First-principles data

* CHCHCHCHCH surface species on a NiAl(100) slab with aluminum termination: optB88-vdW//rev-vdW-DF2 (remark: the same calculation in rev-vdW-DF2 missed its lab check) formation energy (against CH4(g) and H2(g)) 3.70 eV